r²SCAN+U predicts that RuCrFe2O6 (R3) has a largest site-resolved magnetic moment of 3.88 μ_B, a magnetization of 0.46 T and a magnetic energy difference ΔE = E_other − EFM (lowest-energy other order) of -107 meV per magnetic atom.
r2SCAN predicts that MoVP2 (P63/mmc) has an atomic volume of 13.8 Å3/atom.
r2SCAN gives Al2CaSiO6 (Cc) a total magnetic moment per atom of 0.00 Bohr magnetons per atom.
r²SCAN+U gives VTiLiO4 (Cmc21) a mass density of 3.99 g/cc and an E_hull (compound itself excluded from the hull) of 13 meV/atom.
r2SCAN gives BaSnAs2O8 (P321) an atomic volume of 15.3 Å3/atom.
DD-r²SCANH with spin-orbit coupling gives delafossite CoCuO2 (R-3m) a DD-r²SCANH direct–fundamental gap difference Eg,dir − Eg of 0.76 eV.
r²SCAN+rVV10 predicts that Be3As2 (Ia-3) has a theoretical Eg (direct) of 1.02 eV.
r²SCAN+U gives Sr7Co2O10 (Imm2) an atomic volume of 15.3 Å3/atom.